Computed values

otherwise H-passivated Si(110) surface, reaction Si3H8(g) → Si3H7* + H* (dissociative adsorption) at two bonded surface atoms (bare Si and bare Si), 1.25 nm² cell by r2SCAN+rVV10 (remark: its k-points omit Γ, so the gap may be too wide) → highest occupied level of the slab relative to the vacuum level before the reaction -5.14 eV, E_LUMO of the slab vs. vacuum (before the step) -4.16 eV
α-cristobalite SiO2(101) surface with 4.9 single silanols/nm², etch step (*O)3SiCl + H2O(g) → (*O)3Si(OH) + HCl(g) (H2O replacing Cl), 1.63 nm² cell by r2SCAN+rVV10 → highest occupied level of the slab relative to the vacuum level before reaction -8.23 eV, energy of the lowest unoccupied state of the initial slab, referenced to vacuum -1.58 eV, transition-state shift in the cell's outward dipole moment, referenced to the surface before the step -0.03 e Å